First-principles data

We ran DFT (PBEsol) on an orthorhombic La3Sc(100) slab [Imm2, #44] (5.4 Å thick layer) and found that its D(E) averaged from about 0.2 eV below to about 0.2 eV above EF is 1.885 states/eV per atom. We ran PW91 on Pt2Mo-type VNi2 [Immm] and found that its D(E) averaged from about 0.2 eV below to about 0.2 eV above EF is 0.901 states/eV per atom and its average Fermi velocity is 3.338 10⁵ m/s. We ran DFT (r2SCAN) on a hexagonal BaSn5(11-20) slab [P6/mmm, #191] (8.0 Å thick layer) (remark: doubtful) and found that its D(E) averaged from about 0.2 eV below to about 0.2 eV above EF is 0.633 states/eV per atom. We ran DFT (PBE) on a 2D sheet of monoclinic NbWS4 [Cm, #8] (1L nanosheet) and found that its D(E) averaged from about 0.2 eV below to about 0.2 eV above EF is 0.450 states/eV per atom. We ran DFT (PBE) on an orthorhombic Ti2MoSi6(001) slab [C222, #21] (6.5 Å thick layer) and found that its D(E) averaged from about 0.2 eV below to about 0.2 eV above EF is 0.893 states/eV per atom. When WMo2AlN4 [Cm] is calculated with r2SCAN+SOC, the D(E) averaged from about 0.2 eV below to about 0.2 eV above EF is 0.353 states/eV per atom. We ran vdW-DF-cx on a (001) film of FeCo3 (about 8 Å thick ({111} on the underlying cubic axes)) and found that its D(E) averaged from about 0.2 eV below to about 0.2 eV above EF is 1.104 states/eV per atom, its spin polarization near EF is -62.57 % and its maximum atom-resolved spin moment is 2.710 Bohr magnetons. When a film with its surfaces parallel to the (100) planes of Pd2GaSb (roughly 7 angstroms thick, using the ordered phase's crystallographic axes) is calculated with DFT (PBE), the D(E) averaged from about 0.2 eV below to about 0.2 eV above EF is 0.446 states/eV per atom. When a 2D sheet of tetragonal FeTe (3 monolayers) is calculated with r2SCAN+rVV10, the D(E) averaged from about 0.2 eV below to about 0.2 eV above EF is 0.538 states/eV per atom, the spin polarization near EF is 30.37 % and the maximum atom-resolved spin moment is 2.600 Bohr magnetons. When a film with its surfaces parallel to the (110) planes of TaV4 (approximately 8 Å thick, {321} in cubic notation) is calculated with DFT (PBEsol), the D(E) averaged from about 0.2 eV below to about 0.2 eV above EF is 1.454 states/eV per atom. When the (110) surface of TaMoCo2 [Pmmm] (8.6 Å film) is calculated with DFT (r2SCAN), the D(E) averaged from about 0.2 eV below to about 0.2 eV above EF is 1.139 states/eV per atom. We ran revPBE on a monoclinic TiGeSi(001) slab [C2/c, #15] (4.3 Å thick layer) and found that its D(E) averaged from about 0.2 eV below to about 0.2 eV above EF is 0.699 states/eV per atom. When CuSnO2 [P4mm] is calculated with DFT (LDA) (remark: doubtful), the D(E) averaged from about 0.2 eV below to about 0.2 eV above EF is 0.380 states/eV per atom. We ran DFT (PBEsol) on a C40 NbSi2(0001) slab (8.8 Å thick layer) and found that its D(E) averaged from about 0.2 eV below to about 0.2 eV above EF is 0.778 states/eV per atom. We ran AM05 on a film with its surfaces parallel to the (110) planes of LiPd2Sn (about 9 Å thick, with gallium in place of the outermost tin) (remark: doubtful) and found that its D(E) averaged from about 0.2 eV below to about 0.2 eV above EF is 0.409 states/eV per atom. When orthorhombic TiNiSi2 [Pmmn, #59] is calculated with DFT (PBEsol), the D(E) averaged from about 0.2 eV below to about 0.2 eV above EF is 0.339 states/eV per atom. When a film with its surfaces parallel to the (100) planes of NiSi (about 10 Å thick, with germanium in place of the outermost silicon) is calculated with RPBE, the D(E) averaged from about 0.2 eV below to about 0.2 eV above EF is 0.422 states/eV per atom. When a film with its surfaces parallel to the (010) planes of TiIrSi2 (≈9-Å-thick layer with the outermost Si substituted by Ge, indices in the ordered crystal's lattice basis) is calculated with DFT (r2SCAN), the D(E) averaged from about 0.2 eV below to about 0.2 eV above EF is 0.579 states/eV per atom. We ran DFT (LDA) on an orthorhombic TiSi(010) slab [Cmmm, #65] (6.1 Å thick layer) and found that its D(E) averaged from about 0.2 eV below to about 0.2 eV above EF is 0.735 states/eV per atom. We ran DFT (r2SCAN) on a rhombohedral CoPtSi4(11-20) slab [R-3m, #166] (5.9 Å thick layer) and found that its D(E) averaged from about 0.2 eV below to about 0.2 eV above EF is 0.422 states/eV per atom. We ran optB86b-vdW on rhombohedral Si2CGe [R3m, #160] and found that its D(E) averaged from about 0.2 eV below to about 0.2 eV above EF is 0.226 states/eV per atom and its average Fermi velocity is 6.917 10⁵ m/s. We ran PBE+rVV10L on an orthorhombic Hf2TiCN2(010) slab [Imm2, #44] (6.8 Å thick layer) and found that its D(E) averaged from about 0.2 eV below to about 0.2 eV above EF is 0.306 states/eV per atom. We ran MS2 on a film with its surfaces parallel to the (001) planes of RuCoSi2 (about 9 Å thick, with platinum in place of the outermost ruthenium) and found that its D(E) averaged from about 0.2 eV below to about 0.2 eV above EF is 0.611 states/eV per atom. When CoAuSi2 [Pmn21] is calculated with PW91, the D(E) averaged from about 0.2 eV below to about 0.2 eV above EF is 0.368 states/eV per atom. When orthorhombic InSb [Pmmn, #59] is calculated with DFT (LDA) (remark: doubtful), the D(E) averaged from about 0.2 eV below to about 0.2 eV above EF is 0.580 states/eV per atom and the average Fermi velocity is 8.865 10⁵ m/s. We ran DFT (PBE) on the (010) surface of Ta2AsP [Imm2] (8.6 Å film) and found that its D(E) averaged from about 0.2 eV below to about 0.2 eV above EF is 0.661 states/eV per atom. When a hexagonal AuCd(11-20) slab [P-6m2, #187] (6.1 Å thick layer) is calculated with DFT (PBEsol) (remark: doubtful), the D(E) averaged from about 0.2 eV below to about 0.2 eV above EF is 0.318 states/eV per atom. When a rhombohedral CuZnSTe(11-20) slab [R3m, #160] (3.8 Å thick layer) is calculated with DFT (r2SCAN), the D(E) averaged from about 0.2 eV below to about 0.2 eV above EF is 0.405 states/eV per atom. When a monoclinic WMo2(010) slab [C2/m, #12] (8.9 Å thick layer) is calculated with vdW-DF2, the D(E) averaged from about 0.2 eV below to about 0.2 eV above EF is 0.905 states/eV per atom. When an orthorhombic TiTaGe2Si2(110) slab [F222, #22] (8.5 Å thick layer) is calculated with DFT (PBEsol), the D(E) averaged from about 0.2 eV below to about 0.2 eV above EF is 0.620 states/eV per atom. We ran DFT (PBE) on tetragonal TiVO4 [I-4m2, #119] and found that its D(E) averaged from about 0.2 eV below to about 0.2 eV above EF is 0.549 states/eV per atom, its spin polarization near EF is 95.44 % and its maximum atom-resolved spin moment is 0.977 Bohr magnetons. When a hexagonal MoGe(10-10) slab [P6/mmm, #191] (15.6 Å thick layer) is calculated with revPBE, the D(E) averaged from about 0.2 eV below to about 0.2 eV above EF is 0.625 states/eV per atom.